* indium gallium oxide (amorphous, 1 In per 5 Ga), Ga atom (bonded to 4 O; 3.62 Å from the defect) at interstitial H (charge -1; as a hydroxyl; nearest metals Ga at 2.3 Å, Ga at 2.8 Å, Ga at 2.8 Å, Ga at 2.8 Å and Ga at 3.2 Å): LAK on r2SCAN geometries (remark: such values missed their lab check; a learned potential made the glass; the structure isn't a minimum in HSE06; metals trap two of the electrons, and in HSE06 such forms are almost never as stable as charge +1; the sign means little, as η is near 1) gallium-71 quadrupolar coupling C_Q 26.2 MHz
* gallium zinc oxide (amorphous, 1 Ga per 2 Zn), Ga atom (bonded to 4 O; 2.30 Å from the defect) at interstitial H (charge -1; as a hydroxyl; nearest metals Ga at 2.3 Å, Zn at 2.4 Å, Ga at 2.6 Å, Ga at 2.7 Å and Zn at 2.8 Å): HSE06 on r2SCAN geometries (remark: such values missed their lab check; a learned potential made the glass; it may ionize in a larger cell; metals trap two of the electrons, and in HSE06 such forms are almost never as stable as charge +1) gallium-71 quadrupolar coupling C_Q 10.8 MHz
* amorphous Ga-Zn oxide (Ga:Zn = 2:1), Ga atom (bonded to 4 O; 2.56 Å from the defect) at interstitial H (charge +1; as a hydroxyl; nearest metals Ga at 2.4 Å, Ga at 2.6 Å, Zn at 2.6 Å, Ga at 2.6 Å and Zn at 3.2 Å): HSE06 on r2SCAN geometries (remark: such values missed their lab check; a learned potential made the glass) gallium-71 quadrupolar coupling C_Q -15.4 MHz
* amorphous mixed oxide of indium, gallium and zinc in the atomic proportions 1:2:1, Ga atom (bonded to 5 O; 2.65 Å from the defect) at interstitial H (charge +1; as a hydroxyl; nearest metals Zn at 2.2 Å, Zn at 2.6 Å, Ga at 2.7 Å, Ga at 2.8 Å and In at 2.9 Å): LAK on r2SCAN geometries (remark: such values missed their lab check; a learned potential made the glass) gallium-71 quadrupolar coupling C_Q -11.9 MHz
* gallium zinc oxide (amorphous, 5 Ga per 1 Zn), Ga atom (bonded to 5 O; 3.12 Å from the defect) at interstitial H (charge -1; as a hydroxyl; nearest metals Ga at 2.2 Å, Zn at 2.5 Å, Ga at 2.5 Å, Ga at 2.7 Å and Ga at 3.1 Å): HSE06 on r2SCAN geometries (remark: such values missed their lab check; a learned potential made the glass; metals trap two of the electrons; includes a lasting rearrangement of the glass) gallium-71 quadrupolar coupling C_Q -18.0 MHz
* amorphous In-Ga oxide (In:Ga = 1:1), Ga atom (bonded to 5 O; to 4 O without the defect; 3.14 Å from the defect) at interstitial H (charge -1; as a hydroxyl; nearest metals In at 2.4 Å, Ga at 2.6 Å, In at 2.8 Å, Ga at 3.1 Å and Ga at 3.3 Å): LAK on r2SCAN geometries (remark: such values missed their lab check; a learned potential made the glass; metals trap two of the electrons, and in HSE06 such forms are almost never as stable as charge +1) gallium-71 quadrupolar coupling C_Q 20.6 MHz
* indium gallium oxide (amorphous, 1 In per 2 Ga), Ga atom (bonded to 4 O; 3.50 Å from the defect) at interstitial H (charge -1; as H on metal; nearest metals Ga at 1.5 Å, In at 2.7 Å, Ga at 2.8 Å, Ga at 3.5 Å and Ga at 3.6 Å): LAK on r2SCAN geometries (remark: such values missed their lab check; a learned potential made the glass; usually not the lowest form at this charge; includes a lasting rearrangement of the glass) gallium-71 quadrupolar coupling C_Q -21.0 MHz
* amorphous In-Ga-Zn oxide (In:Ga:Zn = 2:3:1), Ga atom (bonded to 5 O; 4.00 Å from the defect) at an O vacancy (charge 0; the missing O was bonded to 1 In, 1 Ga and 1 Zn; nearest metals In at 1.8 Å, Ga at 2.0 Å, Zn at 2.2 Å, In at 3.3 Å and In at 3.5 Å): LAK on r2SCAN geometries (remark: such values missed their lab check; a learned potential made the glass; includes a lasting rearrangement of the glass; the sign means little, as η is near 1) gallium-71 quadrupolar coupling C_Q -16.3 MHz